compound  case  functional  remark  result
rhodium vacancy at the rhodium/silicon-terminated (100) face of RhSi in the B20 structure  ideal cut, lowest-energy termination  r²SCAN  not checked against measurements  effective energy of formation at 300 °C with respect to the bulk stoichiometric crystal 1.09 eV
fluorine substituting for oxygen in amorphous InGaZnO4 generated with a cooling rate of 3 K/ps  at an O site originally bonded to Ga at 1.84 Å, In at 2.06 Å, In at 2.12 Å  HSE06  a learned potential made the glass; not checked against measurements; one site in one model  V_O filling energy per ½F2 (charge 0 vacant, +1 occupied, εF at the CBM, negative if energy is released) -4.19 eV; V_O filling energy per ½F2 (charge +2 vacant, +1 occupied, εF at the CBM, negative if energy is released) -4.32 eV
In-Ga-Zn oxide (amorphous, 1:4:1 metal atomic ratio)  Ga atom (neighbours O at 1.81, 1.81 and 1.90 Å; H at 1.59 Å; nearest metal Zn at 3.11 Å; 1.59 Å from the defect) at an O vacancy holding one H (charge +1; as H on metal; the missing O was bonded to 3 Ga; nearest metals Ga at 1.8 Å, Ga at 2.0 Å, Ga at 2.1 Å, Ga at 2.8 Å and Ga at 3.4 Å)  r²SCAN  such values missed their lab check; a learned potential made the glass  ⁷¹Ga quadrupolar coupling constant C_Q 19.7 MHz; EFG tensor asymmetry 0.31
Mo(100) with one Mo atom 3.0 Å below the surface replaced by In  -  rev-vdW-DF2  -  In height above the topmost atoms of the clean surface -3.04 angstrom; In displacement from the ideal lattice site 0.01 angstrom; In–Mo NN distance 2.78 angstrom; Bader net atomic charge Q(In) -0.01 e; Δr_max (host atoms) 0.12 angstrom
gaseous TiMe2  -  PBE0-D3(BJ)  -  d_Ti-C (central atom-ligand bond) 2.095 angstrom; IAO atomic charge at the Ti centre 0.90 e; QTAIM charge on the central Ti 1.17 e
gaseous RhCl(CO)3  name: tricarbonylchlororhodium  binary-encounter-Bethe (BEB) theory on Hartree-Fock orbitals with an ωB97M-V threshold  not checked against measurements; Hartree-Fock's electronic state may differ from DFT's  electron-impact TICS at 10 eV 0.113 Å²; electron-impact TICS at 12 eV 0.636 Å²; electron-impact TICS at 15 eV 2.09 Å²; electron-impact TICS at 20 eV 4.58 Å²; electron-impact TICS at 30 eV 9.32 Å²; electron-impact TICS at 50 eV 13.8 Å²
gas-phase reaction NbF3 → NbF2 + F  -  a collision-limit estimate on r2SCAN-D4//PBE0-D3(BJ)  not checked against measurements; a ground state's spin is unsure  log10 k∞ (s⁻¹), upper bound, 200 °C -45.2; log10 k∞ (s⁻¹), upper bound, 300 °C -34.5; log10 k∞ (s⁻¹), upper bound, 400 °C -27.0
breakdown of Ti(NH)Br3 already adsorbed on N/Ti-terminated TiN(100) into TiBr3* and NH*  -  harmonic transition-state theory on rev-vdW-DF2  this method missed its lab check on barriers  log₁₀ of the forward rate constant kf (s⁻¹) at 200 °C -14.0; log₁₀ of the forward rate constant kf (s⁻¹) at 300 °C -9.2; log₁₀ of the forward rate constant kf (s⁻¹) at 400 °C -5.8; log10 of the site-normalized backward rate constant in s⁻¹ at unit coverages, 300 °C 7.2
OH⁺ + CoCl2 + 2e⁻ fragmentation channel of gas-phase CoCl2(OH) under electron impact  -  ωB97M-V//ωB97X-D3(BJ)  not checked against measurements  minimum energy thermochemically required for the reaction at 0 K 14.70 eV
gas-phase reaction Rh(MeCp)(chd) → Rh(chd) + MeCp  chd: 1,3-cyclohexadiene  RPBE//PBE0-D3(BJ)  not checked against measurements; a structure keeps a stray imaginary mode  ΔH_298K of reaction 363.2 kJ/mol
an adatom of Ti on free-standing monolayer 1T-ZrSe2  -  HSE06  such sites, shapes and spins missed their lab check  out-of-plane height of Ti above the monolayer's outer atomic plane in the +1 charge state 0.87 angstrom; Bader charge of Ti for the defect in charge state +1 1.28 e; total spin magnetization for charge state 0 2 μB; nearest-neighbor Ti–Se distance in charge state 0 2.45 angstrom; out-of-plane height of Ti above the monolayer's outer atomic plane in the 0 charge state 0.83 angstrom; Bader charge of Ti for the defect in charge state 0 1.24 e
adsorbate-free Ru (0001) facet  Al atom (bonded to 2 C and Cl, and to 3 Ru of the surface) of intact adsorbed AlMe2Cl, coverage 0.99 per nm²  r2SCAN ΔSCF on r2SCAN+rVV10 geometries  its lab check passed, but had no case like this; its calibration, in a metal, may not carry over; at best metastable, as a reacted form is lower  BE(Al 2p3/2) relative to the Fermi edge with single-line experimental calibration 72.90 eV
T-phase (P42/nmc) Hf0.5Zr0.5O2 (112) film with 8 layers of metal ions and vacuum on both sides  indexed on a 3.6 × 3.6 × 5.2 Å cell, Hf and Zr in alternate planes, with 3 H2O taken up on each face per 37 Å² cell  r2SCAN+rVV10  not checked against measurements; it may have no barrier to the lower form; only metastable  effective coordination number (ECoN) of cation layer 1, counted from the surface (average of the two surfaces) 5.9; effective coordination number (ECoN) of cation layer 2, counted from the surface (average of the two surfaces) 6.2; effective coordination number (ECoN) of cation layer 3, counted from the surface (average of the two surfaces) 6.3; effective coordination number (ECoN) of cation layer 4, counted from the surface (average of the two surfaces) 6.3
gaseous MoOCl(OEt)  name: chloro(ethoxo)oxomolybdenum  binary-encounter-Bethe (BEB) theory on Hartree-Fock orbitals with an ωB97M-V threshold  not checked against measurements; Hartree-Fock's electronic state may differ from DFT's  total electron-impact ionization cross section at the peak 14.7 Å²; electron ionization (EI) cross-section peak energy 83 eV
neutral F atom interacting with a neutral Xe atom in vacuum  lowest electronic state found, head-on collision, by centre-of-mass energy  scalar-relativistic ωB97M-V  not checked against measurements  turning-point distance for a collision energy of 1 eV 1.820 angstrom; turning-point distance for a collision energy of 3 eV 1.651 angstrom; turning-point distance for a collision energy of 10 eV 1.420 angstrom; turning-point distance for a collision energy of 30 eV 1.198 angstrom; turning-point distance for a collision energy of 100 eV 0.956 angstrom; turning-point distance for a collision energy of 300 eV 0.725 angstrom
bare Ir(111)  F atom (bonded to Mo, and to Ir of the surface; one of 3 alike) of intact adsorbed MoF6, coverage 0.98 per nm²  RPBE ΔSCF on r2SCAN+rVV10 geometries  not checked against measurements; partly dissociated, with a bond stretched by over 18%  F 1s core-electron binding energy shift (ΔCEBE) relative to F bound to Mo in an isolated MoF6 molecule once the adsorbate-free substrate's work function is added -4.55 eV